DFT results

MgZnO2 (space group P4/mmm) by MACE-MPA-0+D3(BJ) (machine-learned potential) → volume 10 Å3/atom
Heusler Co2MnSb (space group Fm-3m), (110)-oriented surface, 8.4 Å film by r²SCAN+rVV10 → density of electronic states g(E) within roughly 0.2 eV on either side of the Fermi level 0.493 states/eV per atom, spin polarisation near the Fermi level -0.76 %, max. atomic spin moment m_s 3.866 μ_B
Ge3STe2 (space group Cm), (010)-oriented surface, 4.0 Å film by GGA-PBE → ionization potential (IP) 4.6 eV
h-Al2Ti, neutral vacant aluminum site (VAl) (site 1 of 3), 36-atom cell by GGA-PBE → density of electronic states g(E) within roughly 0.4 eV on either side of the Fermi level 0.546 states/eV per atom
GeSi2 (space group C2/m), (001)-oriented surface, 19.2 Å film, hydrogen-capped by GGA-PBE → slab thickness between the outermost non-H nuclei 18.07 Å, minimum pair distance r_min (H atoms omitted) 2.367 Å
CuFeTi2O6 (space group R3), Ta substituting for Ti (site 2 of 2), 1 in 8 by GGA-PBEsol → a 5.065 Å, lattice parameter c 13.89 Å, doped-site bond distance d_avg, averaged over the 6 nearest neighbours 1.992 Å, per-atom volume change ΔV/V_0 1.545 %
Cd2Hg2SSe3 (space group Pm) by MACE-MPA-0 (machine-learned potential) → Voigt–Reuss–Hill shear modulus 12.83 GPa, Hill-averaged Young's modulus 34.84 GPa, ν_H 0.358, longitudinal wave speed c_L in a polycrystal 3.042 km s⁻¹, S-wave velocity of the polycrystalline material 1.431 km s⁻¹, Debye temperature from elastic constants 154.9 K
OsSnS (space group Pmn21), (100) surface, 4.6 Å film by GGA-PBE → vacuum work function 4.3 eV
rock-salt BiHo, (001)-oriented surface, 6.3 Å film by GGA-PBEsol → ⟨d_NN⟩ 3.161 Å, shortest interatomic distance 3.161 Å
LaNO4 (space group I41/amd) by MACE-MPA-0 (machine-learned potential) (remark: without LO-TO splitting) → top zone-centre optical mode 801 1/cm
wurtzite AlAs (space group P63mc), arsenic-site phosphorus (PAs), 1 in 18 by DFT-LDA → a 3.974 Å, lattice parameter c 6.535 Å, doped-site bond distance d_avg, averaged over the 4 nearest neighbours 2.379 Å, per-atom volume change ΔV/V_0 -0.604 %
Cd2S2SeZn (space group P3m1), (11-20)-oriented surface, 4.1 Å film by GGA-PBE → electron affinity (EA) 3.8 eV
AlAs5GaIn3 (space group Cm) by GGA-PBEsol → Ga–neighbour distance averaged over the 4 closest atoms 2.473 Å, Al–neighbour distance averaged over the 4 closest atoms 2.471 Å
Al5As6In (space group P3m1) by DFT-LDA (remark: doubtful: it includes the strain energy of another functional's geometry) → ΔH_f -0.4 eV per atom
γ-TiAl (space group P4/mmm), (110) surface, 12.0 Å film by GGA-PBEsol (remark: doubtful: it includes the strain energy of another functional's geometry) → surface energy 1.8 J/m²
CuIn2PS2 (space group I-4m2), (100)-oriented surface, 6.0 Å film by PBE+D3(BJ) (remark: doubtful) → vacuum work function 4.4 eV
ReRu3 (space group P63/mmc), neutral vacant ruthenium site (VRu), 24-atom cell by GGA-PBEsol → density of electronic states g(E) within roughly 0.4 eV on either side of the Fermi level 0.759 states/eV per atom
ScInS3 (space group Cm) by HSE → theoretical direct gap E_g,dir 2.039 eV
GeO4Si (space group Cmmm), silicon-site aluminum (AlSi), 1 in 4 by GGA-PBE → substitution energy E_sub 0.7 eV
B3P2Sb (space group P3m1) by HSE06@PBE → theoretical largest gap near E_F 0.888 eV, theoretical HOMO-LUMO gap 0.888 eV
C6Nb3TaV2 (space group C2/m) by DFT-LDA (remark: doubtful: it includes the strain energy of another functional's geometry) → ΔH_f -0.6 eV per atom
Sr2H2ClBr (space group P4mm), Se substituting for Cl, 1 in 4 by GGA-PBEsol → theoretical largest gap near E_F 2.587 eV, theoretical HOMO-LUMO gap 0.000 eV
CsLiO4Te (space group I-4), tellurium-site tantalum (TaTe), 1 in 4 by GGA-PBE → a 6.054 Å, lattice parameter c 8.252 Å, doped-site bond distance d_avg, averaged over the 4 nearest neighbours 1.867 Å, per-atom volume change ΔV/V_0 1.182 %
BrNZr (space group Pmmn) by PBE+D3(BJ) (remark: doubtful) → m_e* 0.47 m₀
monoclinic CsHO4S by GGA-PBE → ΔH_f -1.6 eV per atom [experimental value: formation enthalpy = -1145 kJ/mol (298 K)]
Pt2Se3Te (space group P3m1), sheet, 1 layer by DFT-LDA (remark: doubtful) → electron affinity (EA) 4.9 eV
MgO4Zn3 (space group Pm-3m), neutral vacant magnesium site (VMg), 32-atom cell, from the pure elements by GGA-PBE (remark: doubtful: it includes the strain energy of another functional's geometry) → E_f 7.4 eV
PbS2Sn (space group P21/m) by DFT-LDA (remark: doubtful: the cells may differ in a second way, such as a distortion that only some of them made, so their differences needn't come from the stated change) → m_e* 0.21 m₀
Al4Ga2In2Se5Te3 (space group Pm) by DFT-LDA → direction-averaged hole mass m_h (harmonic mean) 0.311 m₀
Fe3Ga (space group P4/mmm), gallium-site tin (SnGa), under -0.75% of biaxial strain in the (001) plane, 1 in 8 by GGA-PBEsol → substitution energy E_sub 0.9 eV
PdTe2 (space group Pa-3), (001)-oriented surface, 6.8 Å film by GGA-PBE → ionization potential (IP) 4.9 eV
BaS3Se (space group P21/m), (100)-oriented surface, 21.7 Å film by HSE06@PBE → theoretical direct gap E_g,dir 1.993 eV